Simulation summary

Calculations on the reaction H2* → 2 H* on Mo(110) precovered with 2.3 (EtCp) per nm² (1.75 nm² cell) with r2SCAN+rVV10//rev-vdW-DF2 (remark: the same calculation in rev-vdW-DF2 missed its lab check on clean surfaces' barriers; the saddle has no imaginary mode on a rigid slab; the saddle is mainly another motion than the bond's breaking) yield a reverse activation barrier from the separately adsorbed products of 1.46 eV and an ETS relative to the gas-phase reactant of -0.29 eV.
With HSE06 hybrid DFT, we obtain for Ba on Ti's site in cubic SrTiO3 [Pm-3m] (remark: the host's gap is unsure) an ε(2-/0) − Ev of 1.49 eV and an Ec − ε(2-/0) of 1.84 eV.
With r2SCAN meta-GGA, we obtain for the symmetric tilt Σ3 (112)[1-10] grain boundary in CsCl-type IrAl (loaded along the interface normal at 0 K with lateral lattice parameters held, 40-site bicrystal, 4.2 Å narrowest in-plane repeat, 12 Å between GBs, 450 eV cutoff, strain with respect to the clean bicrystal's length) (remark: not fully relaxed) a maximum void radius (center to nearest nucleus) at 15% strain of 2.6 Å and a largest lateral slip between neighbouring atoms at 15% strain of 1.6 Å.
Calculations on the C_O–Y_Zr complex in monoclinic zirconium oxide [P2_1/c, no. 14] (charge 0, spin 1/2, on the O site with 3 Zr at a mean 2.09 Å, about C1 symmetry, nucleus: Zr with 7 O at 2.04 to 2.28 Å, 3.17 Å from the atom with the most spin) with r2SCAN on HSE06 geometries yield a ⁹¹Zr nuclear quadrupole coupling constant (NQCC) of -29.6 MHz and an integrated spin magnetization in the atom's Voronoi volume of 0.013 electrons.
Calculations on an O atom (bonded to 2 In and 2 Zn; 3.74 Å from the defect) at interstitial H (charge -1; as a hydroxyl; nearest metals Zn at 2.3 Å, Zn at 2.4 Å, Zn at 2.7 Å, In at 2.7 Å and In at 3.0 Å) in In-Zn-O in the amorphous phase (In:Zn at. ratio 2:1) with r2SCAN meta-GGA (remark: not checked against measurements; a learned potential made the glass; it may ionize in a larger cell; metals trap two of the electrons, and in HSE06 such forms are almost never as stable as charge +1; without the cell's charged background, about 0.2 eV higher per unit of positive charge; with the core hole its sign may differ) yield an O 1s XPS binding energy shift (initial-state approximation) referenced to the mean of all O sites in the defect-free film of 0.33 eV and an O 1s binding energy shift in the initial-state approximation, relative to the same atom without the defect of 0.16 eV.
Calculations on the N_O–Va_O complex in monoclinic hafnium dioxide (at O sites with 4 Hf neighbors (average 2.20 Å) and 3 Hf neighbors (average 2.08 Å), spin moment 1 μB in the 0 charge state and 0 μB in the -1 charge state, with the -1 charge state in a metastable structure) with r2SCAN meta-GGA (remark: the host also self-traps holes; such barriers missed their lab check, and real ones can be far lower) yield a classical hole-capture energy barrier from the crossing of the configuration-coordinate curves, initial charge -1 of 2.09 eV and a hole capture barrier from Marcus theory (initial charge state -1) of 2.20 eV.
With RPBE on r2SCAN+rVV10 geometries, we obtain for (001)-oriented polar orthorhombic Hf0.5Zr0.5O2 (space group Pca2_1) between short-circuited titanium-terminated TiN(111) electrodes (8 cation planes thick, ordered alloy, rock-salt TiN strained to fit the film, abrupt single-domain model, polarization counted from cubic fluorite, with 1/2 F added for each outermost cation at its top interface, at the bottom electrode) (remark: the same calculation in r2SCAN+rVV10 missed its lab check; sensitive to spin; includes any change in the interface's bonding) a ferroelectric modulation of the electron barrier height (polarisation away from minus towards the electrode) of 0.48 eV.
Calculations on a bilayer of GaSe-type GaInS2 (S-In-Ga-S from the bottom) on PtSe2 in AbC CaaC stacking (stacking sequence read from the bottom up, capital letters denote anions, lattice-matched by strain) with HSE06-D3(BJ) on r2SCAN+rVV10 geometries (remark: not checked against measurements) yield a change in electrostatic potential from the bottom vacuum to the top vacuum of 440.1 mV.
Calculations on a single Pb adatom on bare GaN(10-10) with transition-state theory on PBEsol with r2SCAN+rVV10's prefactor (remark: the same calculation in r2SCAN+rVV10 missed its lab check on barriers; assumes that the spin changes freely along the path; the prefactor is assumed, and may be tenfold off) yield a Γ_hop per path in the easiest direction at 25 °C of 3e+06 s⁻¹, a Γ_hop per path in the easiest direction at 100 °C of 4.4e+07 s⁻¹, a Γ_hop per path in the easiest direction at 250 °C of 9.7e+08 s⁻¹ and a Γ_hop per path in the easiest direction at 400 °C of 5.3e+09 s⁻¹.
Calculations on an O atom (bonded to 2 In and 1 Ga; 3.08 Å from the defect) at interstitial H (charge -1; as a hydroxyl; nearest metals Ga at 2.4 Å, In at 2.6 Å, Ga at 2.8 Å, In at 3.0 Å and In at 3.1 Å) in In-Ga-O in the amorphous phase (In:Ga at. ratio 2:1) with LAK on r2SCAN geometries (remark: such values missed their lab check; a learned potential made the glass; metals trap two of the electrons, and in HSE06 such forms are almost never as stable as charge +1) yield a C_Q(¹⁷O) of 5.25 MHz.
Calculations on the point defect C_O in ordered Hf0.5Zr0.5O2 [Pc, no. 7] (O site, 2 Hf + 2 Zr neighbours at a mean 2.19 Å, net moment 1 μB at charge -1 and 0 μB at charge -2) with r2SCAN meta-GGA (remark: one charge is never the lowest (negative U); such barriers missed their lab check, and real ones can be far lower) yield a height of the crossing point above the initial-state minimum in the configuration coordinate diagram, electron capture at q = -1 of 0.44 eV and an activation barrier for capture of an electron at charge -1, Marcus model of 0.44 eV.
With DFT-LDA, we obtain for a bilayer of GaSe-type In2SSe (S-In-In-Se from the bottom) in AbbA CaaC stacking (site letters run upward through the stack, cations lowercase and anions uppercase) (remark: not checked against measurements) an Ev vs. top-surface vacuum level of -5.842 eV and a conduction band edge with respect to the vacuum level above the slab of -4.646 eV.
Calculations on inward diffusion of Si at the N-terminated ε-TaN(10-11) surface (1.2 Si atoms/nm², from its most stable site on the surface to that 2.15 to 4.3 Å deep) with BEEF-vdW on rescaled rev-vdW-DF2 geometries (remark: not checked against measurements; the saddle leads to a state with a displaced host atom) yield an overall energy barrier without zero-point correction of 8.23 eV.
With r2SCAN meta-GGA, we obtain for a Ga atom (bonded to 4 O; 3.82 Å from the defect) at an O vacancy (charge +2; the missing O was bonded to 2 Ga and 1 Zn; nearest metals Ga at 2.0 Å, Ga at 2.1 Å, Zn at 2.5 Å, Ga at 3.6 Å and Zn at 3.7 Å) in Ga-Zn-O in the amorphous phase (Ga:Zn at. ratio 5:1) (remark: not checked against measurements; a learned potential made the glass; without the cell's charged background, about 0.2 eV higher per unit of positive charge; with the core hole its sign may differ) a Ga 1s XPS binding energy shift (initial-state approximation) referenced to the mean of all Ga sites in the defect-free film of 0.51 eV and a Ga 1s binding energy shift in the initial-state approximation, relative to the same atom without the defect of 0.16 eV.
With one-shot HSE06 on r2SCAN+rVV10 orbitals and geometries, we obtain for a freestanding anatase (I41/amd) TiO2 (101) slab with 6 cation layers (2 × 1 lateral supercell, no passivation, Ba_Ti ×1 and V_O ×1 per 39 Å² cell, dopants in the outermost cation plane) (remark: not checked against measurements; the k-mesh can miss a band edge) an ionization energy (IE) on the side nearer the dopant atoms of 5.86 eV and an ionization energy (IE) on the side opposite the dopants of 8.37 eV.
Calculations on an In atom (bonded to 5 O; 2.76 Å from the defect) at an O vacancy (charge +2; the missing O was bonded to 4 In; nearest metals In at 2.2 Å, In at 2.3 Å, In at 2.4 Å, In at 2.8 Å and Zn at 3.2 Å) in In-Zn-O in the amorphous phase (In:Zn at. ratio 1:1) with LAK on r2SCAN geometries (remark: such values missed their lab check, which had only other elements; a learned potential made the glass; the sign means little, as η is near 1) yield a QCC C_Q for In-115 of 248 MHz.
With r2SCAN meta-GGA, we obtain for a freestanding 3-nm-thick (010)-oriented thin film of nickel monosilicide [Pnma, no. 62] (18 atomic planes, ordered array of 3.5 N adatoms per nm² on the upper surface, at 300 K, current flow in the [100] direction, resolved by projecting onto atom-centered spheres) a layer-resolved ballistic conductance fraction (layer 18 from the top, mixed Ni–Si plane) of 7.6 %.
With r2SCAN on HSE06 geometries, we obtain for Ti on Al's site next to Y on Al's site in wurtzite AlN [P63mc] (charge -1, spin 1, about Cs symmetry) a spin population summed over all Al atoms of 0.20 electrons, a spin population summed over all N atoms of 0.28 electrons, a spin population summed over all Ti atoms of 1.45 electrons and a spin population summed over all Y atoms of 0.07 electrons.
With DD-r2SCAN, we obtain for F on O's site next to Ga on Al's site in α-Al2O3 [R-3c] (in its lowest form at each charge) (remark: not checked against measurements) a relaxation volume in charge state +1 with the Fermi level at the valence band maximum of 4.0 Å³, a V_rel (q = +1, EF = CBM) of 12.1 Å³, a dE_f/dε_∥ ((001) biaxial strain, tension positive, charge state +1, EF = E_VBM) of -32 meV/%, a strain derivative of the defect formation energy for uniaxial stress along [100] (tensile strain positive), charge state +1, EF at the VBM, minimum over defect orientations of -39 meV/% and a max ∂E_form/∂ε for [100] uniaxial stress, tension positive, maximum taken over orientations, charge state q = +1, εF = VBM of 4 meV/%.
With HISS, we obtain for the C_Si–Co_i complex in silicon (spin-polarized, total moment 2 μB at charge state +1 and 1 μB at charge state 0) (remark: the pair isn't bound at some charges; such values missed their lab check) a photoluminescence linewidth at 0 K for recombination of a valence-band hole with the defect in charge state 0 of 0.19 eV.
With GGA-PBEsol, we obtain for a lone Ni ad-atom directly on RuO2(110), with no layer in between (unreacted with the surface) (remark: the same calculation in r2SCAN+rVV10 missed its lab check; includes a change of the slab's own moment; the slab's magnetism may be an artefact) an energy released on adsorbing a free atom from vacuum (positive if exothermic) of 3.70 eV.
Calculations on the etch step (*O)4Si + HCl(g) → (*O)3SiCl + *OH (HCl breaking the Si-O back bond) on bare siloxane-reconstructed α-quartz SiO2(0001) (1.44 nm² surface cell) with HSE06-D3(BJ)//r2SCAN+rVV10 with a ωB97M-V cluster correction (remark: not checked against measurements) yield a reactant adsorption energy (negative if bound) of -0.23 eV and an energy of reaction (infinitely separated reactants to product) of -0.50 eV.
With r2SCAN meta-GGA, we obtain for F occupying the oxygen site in amorphous 5:1:6 In-Ga-Zn oxide (averaged over sites) (remark: a learned potential made the glass; not checked against measurements; some of the neutral vacancies are shallow in r2SCAN, and may ionise in a larger cell) a Fermi level, counted upwards from the conduction band minimum, at which the ion takes two electrons and parts into a neutral O vacancy and a distant ion (charge +1) of 0.80 eV.
With HSE06 hybrid DFT, we obtain for Be on B's site next to a vacancy of N in h-BN [P63/mmc] (at the measured lattice, charge +1, spin 1/2, about Cs symmetry, nucleus: B with 3 N at 1.43 to 1.48 Å, 2.39 Å from the atom with the most spin, mean of 2 alike) (remark: this charge is never the stable one) a ¹¹B nuclear quadrupole coupling eQV_zz/h of 3.58 MHz, a nuclear quadrupole coupling asymmetry η of 0.34, an integrated spin magnetization in the atom's Voronoi volume of 0.012 electrons, an integrated s spin density inside the atomic PAW sphere of 0.003 electrons and a p-orbital spin population in the atom's PAW sphere of 0.009 electrons.
With DFT-LDA, we obtain for cerium-doped HfO2, antipolar orthorhombic phase (Pbca), dopant concentration 12.5% of cation sites (in-plane lattice fixed to the polar phase's (111) plane at +2% biaxial strain, most stable orientation of this phase, one Hf28Ce4O64 special quasirandom structure) (remark: not checked against measurements) an energy relative to the polar orthorhombic Pca2_1 film of 0.7 meV per formula unit.
With r2SCAN meta-GGA, we obtain for a Zn atom (bonded to 5 O; 2.94 Å from the defect) at an O vacancy holding one H (charge +1; as H on metal; the missing O was bonded to 2 In and 2 Ga; nearest metals In at 2.1 Å, Ga at 2.2 Å, Ga at 2.4 Å, In at 2.5 Å and Zn at 2.9 Å) in non-crystalline In–Ga–Zn oxide with [In]:[Ga]:[Zn] = 2:3:1 (remark: such values missed their lab check; a learned potential made the glass; the sign means little, as η is near 1) a ⁶⁷Zn C_Q of 10.3 MHz and an asymmetry parameter of the nuclear quadrupole interaction of 0.93.
Calculations on the O_As–O_As complex in aluminum arsenide (charge +2, C2v symmetry, local vibrational mode: the 6th highest of 10 found about its light atoms, in a phonon gap) with r2SCAN meta-GGA (remark: further local modes may be missing) yield a fraction of the mode's kinetic energy on one Al atom 1.90 Å from the defect O atom of 0.06, a fraction of the mode's kinetic energy on an Al atom 1.94 Å from the defect's O (3rd largest fraction among 4 such atoms) of 0.05, a proportion of the mode's vibrational kinetic energy localized on one Al neighbor 1.94 Å from the O of the defect (4th highest of 4 such neighbors) of 0.05 and a kinetic energy distribution (KED) fraction for one arsenic atom in the vicinity of the defect of 0.02.
Calculations on an In atom (bonded to 5 O; 2.92 Å from the defect) at an O vacancy holding two H (charge 0; as two H on metals; the missing O was bonded to 3 In; nearest metals In at 1.8 Å, In at 2.2 Å, In at 2.3 Å, In at 3.1 Å and In at 3.3 Å) in In-Zn-O in the amorphous phase (In:Zn at. ratio 5:1) with r2SCAN meta-GGA (remark: not checked against measurements; a learned potential made the glass; includes a lasting rearrangement of the glass; with the core hole its sign may differ) yield an In 1s XPS binding energy shift (initial-state approximation) referenced to the mean of all In sites in the defect-free film of 0.25 eV and an In 1s binding energy shift in the initial-state approximation, relative to the same atom without the defect of 0.21 eV.
Calculations on WOF4 adsorbed on the silicon-terminated (112) face of tetragonal WSi2 already covered with 12.9 oxygen atoms per square nanometer (surface cell area 1.24 nm²) with optB88-vdW//rev-vdW-DF2 (remark: the same calculation in rev-vdW-DF2 missed its lab check on clean surfaces; the surface itself rearranges; it may split as it lands; may include a further rebuilding of the surface) yield an adsorption energy ΔE_ads (exothermic negative) of -0.75 eV and a ΔE_ads relative to the clean surface (positive = weaker adsorption) of -0.06 eV.
Calculations on the gas-phase dissociation WFCl4 → WCl4 + F with CCSD(T)//ωB97X-D3(BJ) (remark: not checked against measurements) yield a bond dissociation energy (BDE) at 0 K of 4.29 eV.
Calculations on one N atom on free-standing graphene with a trivacancy with rev-vdW-DF2 on r2SCAN+rVV10 geometries (remark: barely checked against measurements) yield an Eb (most stable site, vs. free atom, positive when bound) of 8.35 eV, an adsorption energy vs ½ N2 at the lowest-energy site of -3.23 eV and a ΔE_trap at the deepest site (relative to a pristine-sheet adatom, negative if trapped) of -7.56 eV.
Calculations on La/V-substituted TiO2 with the α-PbO2 crystal structure (1 Ti-site La and 1 Ti-site V per 16 f.u.) (stress-free P1 structure, lowest-energy arrangement identified) with r2SCAN+rVV10 (remark: not checked against measurements; the α-PbO2-type cell is partly reconstructed; the α-PbO2-type cell's phonons weren't tested) yield an avg. bond distance for Ti of 1.937 Å, an effective CN of Ti atoms of 5.3, an avg. bond distance for V of 1.799 Å, an effective CN of V atoms of 4.5, an avg. bond distance for La of 2.336 Å and an effective CN of La atoms of 6.2.